Simulation summary

tetragonal CaSe·2H<sub>2</sub>O [P4mm], compare: mixture by RPBE => V<sub>0</sub> (RPBE) 12.14 Å^3/atom, energy of formation E<sub>f</sub> at the RPBE level -1.096 eV/atom